Crystal  Space group  System  Theory  Remark  Result
intermetallic Fe3Co2Ni  P4/mmm  -  r²SCAN  -  density of states within about 0.2 eV of the Fermi level 0.823 states/eV per atom; spin polarisation near the Fermi level -66.76 %; largest spin moment on one atom 3.074 μB
intermetallic TiVW2  P2/m  -  PBEsol  -  density of states within about 0.2 eV of the Fermi level 1.235 states/eV per atom
intermetallic Sr2Hg4TlIn  R-3m  -1.2% axial strain in the [0001] direction  PBEsol  -  density of states within about 0.2 eV of the Fermi level 0.474 states/eV per atom; energy relative to the unstrained cell 0.469 meV/atom; uniaxial stress, positive in tension -0.469 GPa
LiMg2  P-3m1  -  PBE+D3(BJ)  -  density of states within about 0.2 eV of the Fermi level 0.434 states/eV per atom
intermetallic TiTaAl2  Pmmm  -  PBEsol  -  density of states within about 0.2 eV of the Fermi level 0.651 states/eV per atom; mean Fermi velocity 4.097 10⁵ m/s; shear modulus (Hill average) 70.75 GPa; Young's modulus (Hill average) 182.2 GPa; Poisson's ratio (Hill average) 0.288; longitudinal speed of sound in a polycrystal 5.697 km/s
zinc titanium oxide (ZnTiO3)  Pm-3m  under 3 GPa  LDA  doubtful  density of states within about 0.2 eV of the Fermi level 0.128 states/eV per atom
HfSeTe  P3m1  -3% axial strain in the [1-100] direction  PBE  -  density of states within about 0.2 eV of the Fermi level 0.233 states/eV per atom; mean Fermi velocity 4.678 10⁵ m/s
S  C2/m  -  optB88-vdW  doubtful: the k-mesh, or the interpolation on it, may be too coarse  density of states within about 0.2 eV of the Fermi level 0.182 states/eV per atom; mean Fermi velocity 5.298 10⁵ m/s
intermetallic Ni5Zn4Sn  P4/mmm  -  revTPSS  -  density of states within about 0.2 eV of the Fermi level 0.524 states/eV per atom
A15 Mo3Si  Pm-3n  -  PBE  doubtful  density of states within about 0.2 eV of the Fermi level 0.432 states/eV per atom
Ge9C  Imm2  -  GFN1-xTB (tight binding)  -  density of states within about 0.2 eV of the Fermi level 0.049 states/eV per atom
Nb  Im-3m  -  PBE  -  density of states within about 0.2 eV of the Fermi level 1.469 states/eV per atom; mean Fermi velocity 5.766 10⁵ m/s
antiperovskite Sc3BIn  Pm-3m  -  PBEsol  -  density of states within about 0.2 eV of the Fermi level 0.933 states/eV per atom; shear modulus (Hill average) 58.18 GPa; Young's modulus (Hill average) 141.5 GPa; elastic constant C11 172.1 GPa; elastic constant C12 38.40 GPa; elastic constant C44 53.01 GPa
Ti6FeTeS  P-6  -  LDA  -  density of states within about 0.2 eV of the Fermi level 1.048 states/eV per atom
Nb2W3C2N3  Pm  -  optB86b-vdW  -  density of states within about 0.2 eV of the Fermi level 0.175 states/eV per atom
intermetallic PdAuSn6Bi2  P2  +2.4% biaxial strain in (100), no Poisson relaxation  rev-vdW-DF2  doubtful  density of states within about 0.2 eV of the Fermi level 0.398 states/eV per atom